First-principles data

Si(110) surface covered with adsorbed hydrogen, reaction SiH2(g) + H* → SiH3* (insertion in a surface bond) at a surface Si atom, 1.25 nm² cell by r2SCAN+rVV10 (remark: a structure isn't fully relaxed) -> ZPE(adsorbed state before reaction) − ZPE(separated reactants) 0.10 eV, zero-point correction to ΔE_rxn, from the separated reactants to the product 0.16 eV